PBE0-1/3 predicts that TiTeSe4O12 (space group P-1) (remark: doubtful: it includes the strain energy of another functional's geometry) has a mixing energy relative to TeSe2O6 and TiSe2O6 in the P21/c structure of 3.897 meV atom⁻¹.